crystal & case & method & remark & result \\
\hline
5-layer stack of BN in Ab Ca Bc Ca Ab stacking & atomic planes listed from the bottom, A/B/C for anions and a/b/c for cations & optB86b-vdW & not checked against measurements & out-of-plane distance between the interfacial atomic planes of layers 1 and 2 from the bottom 3.258 Å; out-of-plane distance between the interfacial atomic planes of layers 2 and 3 from the bottom 3.247 Å; out-of-plane distance between the interfacial atomic planes of layers 3 and 4 from the bottom 3.247 Å; out-of-plane distance between the interfacial atomic planes of layers 4 and 5 from the bottom 3.258 Å \\
a 5-layer stack of WSe2 in AbA BcB CaC AcA CaC stacking & sites lettered from the bottom, anions in capitals & r2SCAN+rVV10 & - & out-of-plane distance between the interfacial atomic planes of layers 1 and 2 from the bottom 3.279 Å; out-of-plane distance between the interfacial atomic planes of layers 2 and 3 from the bottom 3.272 Å; out-of-plane distance between the interfacial atomic planes of layers 3 and 4 from the bottom 3.260 Å; out-of-plane distance between the interfacial atomic planes of layers 4 and 5 from the bottom 3.267 Å \\
an 8-layer stack of MoS2 in AbA BcB CaC AbA BcB CaC AbA BcB stacking & sites lettered from the bottom, anions in capitals & optB86b-vdW & not checked against measurements & out-of-plane distance between the interfacial atomic planes of layers 1 and 2 from the bottom 3.036 Å; out-of-plane distance between the interfacial atomic planes of layers 2 and 3 from the bottom 3.035 Å; out-of-plane distance between the interfacial atomic planes of layers 3 and 4 from the bottom 3.035 Å; out-of-plane distance between the interfacial atomic planes of layers 4 and 5 from the bottom 3.033 Å; out-of-plane distance between the interfacial atomic planes of layers 5 and 6 from the bottom 3.035 Å; out-of-plane distance between the interfacial atomic planes of layers 6 and 7 from the bottom 3.035 Å \\
3-layer WS2 with AbA BaB AbA stacking & atomic planes listed from the bottom, A/B/C for anions and a/b/c for cations & optB86b-vdW & not checked against measurements & out-of-plane distance between the interfacial atomic planes of layers 1 and 2 from the bottom 3.076 Å; out-of-plane distance between the interfacial atomic planes of layers 2 and 3 from the bottom 3.076 Å \\